[rev-vdW-DF2] nickel incorporated at one lattice site of the silicon plane that terminates the (112) surface of tetragonal MoSi2, off-site relaxation of Ni: height of Ni above the clean surface's top atoms = -0.27 Å, displacement of Ni from the lattice site = 1.04 Å, distance from Ni to the nearest Si = 2.21 Å, distance from Ni to the nearest Mo = 2.55 Å, Bader charge of Ni = -0.47 e, largest displacement of a host atom = 0.61 Å
[rev-vdW-DF2] Co/Si-terminated CoSi(100) with one Si atom 4.4 Å below the surface replaced by Ni: height of Ni above the clean surface's top atoms = -4.39 Å, displacement of Ni from the lattice site = 0.06 Å, distance from Ni to the nearest Co = 2.44 Å, distance from Ni to the nearest Si = 2.57 Å, Bader charge of Ni = -0.10 e, largest displacement of a host atom = 0.18 Å
[rev-vdW-DF2] nickel incorporated substitutionally at one site in the highest atomic plane of the stepped ruthenium (10-15) surface: height of Ni above the clean surface's top atoms = -0.05 Å, displacement of Ni from the lattice site = 0.05 Å, distance from Ni to the nearest Ru = 2.46 Å, Bader charge of Ni = -0.04 e, largest displacement of a host atom = 0.03 Å
[rev-vdW-DF2] Ni in place of one Si atom in the top plane of the Si-terminated Mo3Si(110) surface: height of Ni above the clean surface's top atoms = 0.01 Å, displacement of Ni from the lattice site = 0.04 Å, distance from Ni to the nearest Mo = 2.47 Å, Bader charge of Ni = -0.42 e, largest displacement of a host atom = 0.10 Å